DFT results

AgAuCdSiS4 [I-4, #82]; BLYP; electron band mass: 0.12 m0
CaGa4O7 [C2/c]; EV93; electron band mass: 0.39 m0
cubic Sr2WCdO6; HSE06; electron band mass: 2.00 m0
Gd2CrO6 [I-42m, #121]; PBEsol; electron band mass: 1.38 m0